DD-PBE0 predicts that a V_O filled by one H in amorphous In-Ga-O, In:Ga = 1:2 (24 sampled electron trap sites, EF at the CBM) (remark: a learned potential made the glass; not checked against measurements) has a site fraction with stable q = +1 of 67 % and a site fraction with stable q = -1 of 33 %.
RPBE//rev-vdW-DF2 gives SiH4 on the Si-precovered (16.9 atoms nm⁻²), Si-terminated tetragonal MoSi2(112) surface (cell cross-section 1.24 nm^2) (remark: the same calculation in rev-vdW-DF2 missed its lab check on clean surfaces; the surface itself rearranges; the layer rearranges into a lower form than its reference; the layer has a lower arrangement that the search missed) a chemisorption or physisorption energy (negative if bound) of 0.18 eV and a shift in adsorption energy vs. the clean surface (positive if weaker) of 0.07 eV.
r2SCAN on HSE06 geometries gives the point defect H_i in β-silicon nitride (charge 0, spin 1/2, about C3h symmetry, nucleus: N with 3 Si at 1.74 Å, 2.8 Å from the atom with the most spin, mean of 6 alike) (remark: this charge is never the stable one) a ¹⁴N nuclear quadrupole coupling constant of -2.30 MHz and an integrated spin magnetization in the atom's Voronoi volume of 0.009 electrons.
r2SCAN+rVV10 gives the reaction SiH3Me → SiH2Me* + H* (opening one of the surface's Si-O bonds; SiH3Me = methylsilane) on amorphous SiO2 after drying, with exposed, strained Si and a free OH coverage of 1.4 per nm² (simulation cell cross-section 1.45 nm²) (remark: one patch of a glass that a learned potential made; the slab has a lower form) a transition-state Bader charge of the reacting O atom of -1.66 e and a transition-state Bader charge of the reacting H atom of -0.76 e.
HSE06 ΔSCF gives a Zn atom (bonded to 1 H at 1.80 Å and 3 O at 1.90 to 2.15 Å; bonded to the added H; 0.1 Å into the amorphous InGaZn4O7 from the interface) at an O vacancy with added 2 H (charge +2; 0.1 Å into the amorphous Al2O3 from the interface) in a stack of amorphous InGaZn4O7 capped with amorphous Al2O3 (remark: atoms' shifts narrowly missed their lab check; one small model of the interface; includes a wider rearrangement of the stack; atoms move off their sites) a Zn 2p BE shift vs. the same atom without the defect of 0.75 eV.
r2SCAN+rVV10 predicts that the band of the O-H stretch of hydrogen-bonded OH bonded to two Hf (one mode per cell) at the reacting site after the step O-H* + SiMe2(NMe2)2 → O-SiMe2(NMe2)* + HNMe2 on hydroxylated (-111)-oriented monoclinic HfO2 surface with 2.3 × 10¹⁴ terminal and 2.3 × 10¹⁴ bridging OH per cm² (supercell cross-section 1.3 nm²) (remark: such values missed their lab check in r2SCAN+rVV10; the product may have lower forms; rough for a hydrogen-bonded group) has an anharmonic vibrational frequency in the Morse approximation of 3336 cm⁻¹.
LAK on r2SCAN geometries predicts that an O atom (bonded to 3 In and 1 Zn at 2.07 to 2.26 Å) in amorphous indium zinc oxide with an atomic In:Zn ratio of 5:1 (pristine, quenched model 1) (remark: such values missed their lab check; a learned potential made the glass) has a C_Q (e²qQ/h) of ¹⁷O of 2.77 MHz.
r2SCAN+rVV10 gives a t-Hf0.5Zr0.5O2 (112) slab in vacuum (P42/nmc, 3 cation layers) (Miller indices refer to a 3.6 × 3.6 × 5.2 Å cell, alternating Hf and Zr planes, clean surfaces, symmetry-constrained) (remark: this method missed its lab check; keeps its phase only while its symmetry is held) a deviation of the cation interplanar spacing d_1,2 from its bulk value (planes indexed from the surface, averaged over the two film surfaces) of -6.2 %.
LAK predicts that an O vacancy in a stack of orthorhombic Hf0.5Zr0.5O2 between W(001) electrodes with 6.0 more O per nm² (4.6 Å from the surface atomic plane of the electrode at interface 1, on an orthorhombic Hf0.5Zr0.5O2 site coordinated to 2 Hf and 1 Zr, areal concentration 7.5×10¹³ cm⁻²) (remark: one site in one model) has a defect charge state q at the Fermi level of the electrode of 2 e and a number of electrons transferred from the defect to the electrode (Bader) of 0.76.
r²SCAN gives an O atom (bonded to 2 Ga and 1 Zn; 3.13 Å from the defect) at interstitial H (charge -1; as a hydroxyl; nearest metals Zn at 2.4 Å, Ga at 2.5 Å, In at 2.5 Å, In at 3.0 Å and Ga at 3.2 Å) in amorphous In-Ga-Zn-O (In:Ga:Zn = 2:2:1) (remark: not checked against measurements; a learned potential made the glass; it may ionize in a larger cell; metals trap two of the electrons, and in HSE06 such forms are almost never as stable as charge +1; without the cell's charged background, about 0.2 eV higher per unit of positive charge; with the core hole its sign may differ) an O 1s binding energy shift without final-state effects, relative to the O average in the defect-free film of -0.13 eV and an initial-state contribution to the O 1s binding energy shift, referenced to the same atom with no defect present of 0.00 eV.
PBE0-D3(BJ)//ωB97X-D3(BJ) predicts that gaseous Fe(CO) (name: carbonyliron) (remark: not checked against measurements; a ground state's spin is unsure; the neutral has a lower form) has an ionization energy without geometry relaxation of 6.69 eV, a vertical EA of 0.74 eV and an EA_ad of 0.84 eV.
transition-state theory on rev-vdW-DF2//r2SCAN+rVV10 predicts that HfCl4 adsorbed on a full inhibitor layer of 1,3-dimethylimidazol-2-ylidene (bound by IMe → C5H7N2* + ½ H2; 3.8 per nm²), less one molecule per cell, on bare (0001) face of ruthenium (simulation cell cross-section 1.57 nm²) (remark: not checked against measurements; with estimated vibrations) has an Arrhenius E_des for intact molecular desorption at 250 °C of 0.93 eV, a log10(k_des/s⁻¹) for molecular desorption at 150 °C of 6.5, a log10(k_des/s⁻¹) for molecular desorption at 250 °C of 8.6 and a log10(k_des/s⁻¹) for molecular desorption at 350 °C of 10.0.
optB88-vdW//r2SCAN+rVV10 predicts that tricarbonyl(trimethylenemethane)ruthenium adsorbed on bare (111) face of iridium (simulation cell cross-section 1.02 nm²) (remark: not checked against measurements; the adsorbed molecule has a nearly broken bond) has an energy of molecular adsorption, with negative values meaning bound of -2.95 eV.
GGA-PBEsol gives tetragonal Pt5SnP [P4/mmm] (structure optimized with r2SCAN) (remark: the lattice has imaginary phonons at 295 K in one or more functionals) a vF (Fermi-surface average) of 5.60 ×10⁵ m/s.
B2GP-PLYP-D3(BJ)//ωB97X-D3(BJ) predicts that the F-loss channel forming WF3⁻ in DEA to gaseous WF4 (remark: not checked against measurements) has a thermodynamic energy threshold E_thr at 0 K of 4.22 eV.
LAK on r2SCAN geometries predicts that an O atom (bonded to 2 Ga and 1 Zn; 2.43 Å from the defect) at interstitial H (charge -1; as H on metal; nearest metals In at 1.9 Å, In at 2.0 Å, Ga at 2.7 Å, Ga at 2.8 Å and Zn at 3.0 Å) in a-InGaZnO4 (cooling rate 3 K/ps) (remark: such values missed their lab check; a learned potential made the glass; usually not the lowest form at this charge) has a C_Q (e²qQ/h) of ¹⁷O of 3.90 MHz.
PBEsol + defect scattering theory predicts that Mn on Al's site in Al [Fm-3m] (remark: the functionals differ widely) has a residual resistivity increase per at.% of defects, dilute limit of 4.84 μΩ cm per at.%.
r2SCAN+rVV10 gives orthorhombic (oIII, Pca2_1) Hf0.75Zr0.25O2 with 1.56% of its oxygen sites left vacant without charge compensation (no applied stress, one quasirandom Hf24Zr8O63 supercell, single-domain homogeneous reversal by way of the T phase (P4_2/nmc)) (remark: this method missed its lab check; real films switch at far lower fields) an intrinsic switching field from the maximum slope of the energy path, forward of 16.5 MV/cm and an intrinsic Ec from the steepest slope of the path (backward) of 16.5 MV/cm.
ωB97M-V//ωB97X-D3(BJ) gives the gas-phase dissociation PH2(OH)⁺ → PH2⁺ + OH (remark: not checked against measurements) a dissociation energy D_0 of 4.31 eV.
r2SCAN-D4//ωB97X-D3(BJ) gives the NSi2H6⁻ + GaCl2 fragmentation channel in DEA to gaseous GaCl2(NSi2H6) (remark: not checked against measurements) a thermodynamic energy threshold E_thr at 0 K of 0.79 eV.
PBE0-D3(BJ) gives the gas-phase reaction CuCl → Cu + Cl an enthalpy change for the reaction at 298 K of 357.9 kJ mol⁻¹ and a reaction entropy change, ΔSr, at 298 K and 1 bar of 94 J/(mol K).
LDA on r2SCAN+rVV10 geometries gives (Y_Hf, V_O) defect pair at the 180° domain wall parallel to (010) in the polar orthorhombic Pca2₁ phase of HfO2 (no sign change of the tetragonal X2⁻ mode, polar layers in register, net charge +1, defect at fractional positions (0, 0, 0) and (-0.25, -0.25, -0.25) of the nonpolar parent, O site with CN = 3, wall area 53 Å² per defect, wall migration by the shift-inside path (O stays in its cation tetrahedron)) (remark: not checked against measurements) a clean-wall barrier for an equal wall area of 0.191 eV.
ωB97M-V//PBE0-D3(BJ) gives the gas-phase reaction Al(EtCp)(CH3)2 → AlH(CH3)2 + cyclo[C(CHCH3)CHCHCHCH] (remark: this method missed its lab check) an enthalpy change for the reaction at 298 K of 185.0 kJ mol⁻¹.
PBE0-D3(BJ) predicts that the gas-phase reaction V(NtBu)(OiPr)3 → V(NtBu)(OH)(OiPr)2 + propene has an imaginary frequency of the transition state (absolute value) of 1565 cm⁻¹, a length of the C-H bond being cleaved at the first-order saddle point of 1.287 Å, a length of the O-C bond being cleaved at the first-order saddle point of 2.085 Å and an O-H distance of the forming bond at the TS of 1.380 Å.